Computed values

r²SCAN predicts that LiBeAlO$_3$ (space group R3m, rhombohedral) has a ρ$_{calc}$ of 3.29 g/cm^3, a decomposition energy ΔE$_d$ (compound minus competing phases) of 27 meV atom⁻¹ and a cohesion energy of 5.86 eV atom⁻¹.

r²SCAN predicts that VO$_2$ (space group P4$_2$nm, tetragonal) has a maximum magnetic moment on an individual atom of 0.85 μ_B, a saturation magnetization of 0.40 T, an absolute spin polarisation at the Fermi level of 100 % and an energy of the lowest non-ferromagnetic order relative to the ferromagnetic state of 74 meV per magnetic atom.

r²SCAN gives Mg$_2$Ge$_3$O$_8$ (space group P6$_3$mc, hexagonal) a total magnetic moment per atom of 0.0 μB per atom.

a photodiode's simulation (drift-diffusion, with HSE06's gap and AMSET on r²SCAN's bands) gives CaMgAl4C4 (space group P2/m) (wavelength: 405, thickness: 400, diameter: 20, bias: 0.8, gap: HSE06, bands: semilocal) a PD bandwidth of 18.27 GHz, a quantum efficiency η at λ = 405 nm of 33 %, a bandwidth × quantum efficiency of 6.07 GHz and a saturation photocurrent density of 7089.2 A/cm².

r²SCAN predicts that Ba(IO$_3$)$_2$ (space group C2, monoclinic) has a r2SCAN electronic dielectric constant of 3.17.

r²SCAN predicts that LaMnSbO (space group P4/nmm, tetragonal) has a total magnetic moment per atom of 0.0 μB per atom.

a fit to the RPA's screening (on r²SCAN's bands) predicts that NdLuSc2O6 (space group Pmn21) has an inverse screening length of 1.45 Å⁻¹.

r²SCAN gives PtHfO$_4$ (space group P2/m, monoclinic) a G of 101 GPa and an elastic modulus of 264 GPa.

r²SCAN gives the (112) surface of Zn2SnSi2As2Se (space group P-4m2) a surface energy of 0.7 J/m2.

an independent-particle absorption spectrum (r²SCAN, shifted to HSE06's gap) gives Be$_4$Si$_{11}$H$_{21}$ (space group P$\bar{1}$, triclinic) a calculated absorption onset relative to the band gap of 0.34 eV, a birefringence Δn at 589 nm of 0.540 and a refractive index at 589 nm of 2.09.

r²SCAN predicts that PbTa2O6 (space group Pnma) has an enthalpy of formation of -2.8 eV atom⁻¹.

r²SCAN+U gives CuBeO$_2$ (space group P4$_2$/mmc, tetragonal) (temperature: 300, grain: 20) a Γ$_{4ph}$/Γ$_{total}$ of heat-carrying phonons at 300 K (r2SCAN+U, BTE) of 4.3 % and a mean free path at which the normalized cumulative κ$_{ph}$ reaches 0.5 at 300 K in r²SCAN+U BTE calculations of 64.1 nm.